{"compound": "Mn₆Ga₂C (manganese gallium carbide)", "space_group": "P4/mmm", "method": "r2SCAN", "highest magnetic moment on any atom [μ_B]": 3.86, "saturation magnetisation μ_0M_s [T]": 0.49, "magnitude of the spin polarization at the Fermi level [%]": 18, "energy of the lowest non-ferromagnetic order relative to the ferromagnetic state [meV per magnetic atom]": -78}
{"compound": "Ga₂CrTe₄ (gallium chromium telluride)", "space_group": "P3̄m1", "method": "r2SCAN", "remark": "the magnetic order is undecided", "highest magnetic moment on any atom [μ_B]": 3.64, "saturation magnetisation μ_0M_s [T]": 0.21, "magnitude of the spin polarization at the Fermi level [%]": 59, "energy of the lowest non-ferromagnetic order relative to the ferromagnetic state [meV per magnetic atom]": 0.0}
{"compound": "Ti-Cr-Bi compound Ti₄CrBi₂", "space_group": "I4/mcm", "method": "r2SCAN", "highest magnetic moment on any atom [μ_B]": 1.10, "saturation magnetisation μ_0M_s [T]": 0.02, "magnitude of the spin polarization at the Fermi level [%]": 30, "energy of the lowest non-ferromagnetic order relative to the ferromagnetic state [meV per magnetic atom]": 5}
{"compound": "MgCoZrP₃O₁₂", "space_group": "R3c", "method": "r2SCAN+U", "highest magnetic moment on any atom [μ_B]": 3.06, "saturation magnetisation μ_0M_s [T]": 0.00, "energy of the lowest non-ferromagnetic order relative to the ferromagnetic state [meV per magnetic atom]": -23}